NiSi (Pnma), free-standing 0.77 nm diameter [100] nanowire, 20 atoms per repeat, as Ni10Si10; RPBE on rescaled r²SCAN geometries (remark: not checked against measurements; partly reconstructed from the ideal cut); excess energy with respect to bulk at 0 K: 0.630 eV atom⁻¹; (E − E_bulk)/A at 0 K (A the nominal surface area): 1.58 J m-2
Ag (elemental silver) (Fm-3m), free-standing wire, 0.78 nm across and running along [110],, 8 atoms per unit cell; RPBE on rescaled r²SCAN geometries (remark: not checked against measurements); excess energy with respect to bulk at 0 K: 0.373 eV atom⁻¹; (E − E_bulk)/A at 0 K (A the nominal surface area): 0.64 J m-2
Ru (ruthenium metal) (P63/mmc), free-standing wire, 0.94 nm across and running along [2-1-10],, 14 atoms per unit cell; PBEsol on rescaled r²SCAN geometries (remark: not checked against measurements); excess energy with respect to bulk at 0 K: 1.249 eV atom⁻¹; (E − E_bulk)/A at 0 K (A the nominal surface area): 3.53 J m-2
Al (aluminum) (Fm-3m), free-standing wire, 0.76 nm across and running along [110],, 8 atoms per unit cell; PBEsol on rescaled r²SCAN geometries (remark: not checked against measurements); excess energy with respect to bulk at 0 K: 0.616 eV atom⁻¹; (E − E_bulk)/A at 0 K (A the nominal surface area): 1.16 J m-2
Rh (metallic rhodium) (Fm-3m), suspended (100)-oriented film, 2.28 nm in thickness,, number of atomic layers N = 12; r²SCAN (remark: not checked against measurements); excess energy with respect to bulk at 0 K: 0.197 eV atom⁻¹; (E − E_bulk)/A at 0 K (A the nominal surface area): 2.61 J m-2
Ta (tantalum metal) (Im-3m), suspended (100)-oriented film, 1.16 nm in thickness,, number of atomic layers N = 7; PBEsol on rescaled r²SCAN geometries (remark: not checked against measurements); excess energy with respect to bulk at 0 K: 0.541 eV atom⁻¹; (E − E_bulk)/A at 0 K (A the nominal surface area): 2.81 J m-2
Pt (platinum) (Fm-3m), free-standing wire, 1.95 nm across and running along [110],, 55 atoms per unit cell; r²SCAN on rescaled PBEsol geometries (remark: not checked against measurements); excess energy with respect to bulk at 0 K: 0.369 eV atom⁻¹; (E − E_bulk)/A at 0 K (A the nominal surface area): 1.89 J m-2
TiSi (titanium monosilicide) (Pnma), free-standing wire, 0.42 nm across and running along [100],, 6-atom Ti3Si3 repeat unit; RPBE on rescaled r²SCAN geometries (remark: not checked against measurements; partly reconstructed from the ideal cut); excess energy with respect to bulk at 0 K: 1.842 eV atom⁻¹; (E − E_bulk)/A at 0 K (A the nominal surface area): 2.04 J m-2